DFT results

| formula | space group | system | functional | isotropic ⁷Li hyperfine coupling a [MHz] | axial ⁷Li hyperfine coupling b (A∥ = a + 2b) [MHz] | quadrupole coupling eQVzz/h of ⁷Li [MHz] | net spin on the atom (in its Voronoi cell) [electrons] |
|---|---|---|---|---|---|---|---|
| β-gallium oxide | C2/m, no. 12 | pair made of N replacing O and a Li interstitial, charge +1, spin 1/2, on the O site with 3 Ga at a mean 1.87 Å, about C1 symmetry, nucleus: Li with 4 O at 1.74 to 2.22 Å and 2 Ga at 2.30 to 2.36 Å, part of the defect, 4.63 Å from the atom with the most spin | r2SCAN on HSE06 geometries | 0.31 | 0.32 | -0.41 | 0.000 |